Simulation summary

r2SCAN+rVV10 gives the NbS₂/single-layer InSe junction an energy per unit area to separate the interface into unrelaxed slabs of 0.259 J/m2, an interlayer distance of 3.27 Å, a work function Φ of the contact of 6.29 eV and a vacuum level shift on adding the 2D layer of -0.422 eV.

r2SCAN+rVV10 predicts that monolayer HfS2 on Ag(110) has an energy per unit area to separate the interface into unrelaxed slabs of 0.826 J/m2, an interlayer distance of 2.34 Å, a work function Φ of the contact of 4.12 eV and a vacuum level shift on adding the 2D layer of 0.919 eV.

r2SCAN+rVV10 gives the Zn(0001)/single-layer WSe₂ junction an energy per unit area to separate the interface into unrelaxed slabs of 0.417 J/m2, an interlayer distance of 3.30 Å, a work function Φ of the contact of 4.29 eV and a vacuum level shift on adding the 2D layer of -0.0303 eV.

r2SCAN+rVV10 gives the TiSe₂/single-layer TiS₃ junction an energy per unit area to separate the interface into unrelaxed slabs of 0.288 J/m2, an interlayer distance of 3.35 Å, a work function Φ of the contact of 5.52 eV and a vacuum level shift on adding the 2D layer of -0.0823 eV.

r2SCAN+rVV10 gives the Pb(111)/single-layer SnS₂ junction an energy per unit area to separate the interface into unrelaxed slabs of 0.508 J/m2, an interlayer distance of 2.99 Å, a work function Φ of the contact of 3.89 eV and a vacuum level shift on adding the 2D layer of 1.21 eV.

r2SCAN+rVV10 predicts that monolayer ZrNCl on TiS2 has an energy per unit area to separate the interface into unrelaxed slabs of 0.224 J/m2, an interlayer distance of 3.30 Å, a work function Φ of the contact of 6.05 eV and a vacuum level shift on adding the 2D layer of -0.123 eV.

r2SCAN+rVV10 predicts that monolayer Sb2Te3 on Cu(100) has an energy per unit area to separate the interface into unrelaxed slabs of 1.24 J/m2, an interlayer distance of 2.29 Å, a work function Φ of the contact of 4.66 eV and a vacuum level shift on adding the 2D layer of -0.351 eV.

r2SCAN+rVV10 predicts that the Ag(111)/single-layer WSe₂ junction has an energy per unit area to separate the interface into unrelaxed slabs of 0.624 J/m2, an interlayer distance of 2.85 Å, a work function Φ of the contact of 4.56 eV and a vacuum level shift on adding the 2D layer of -0.547 eV.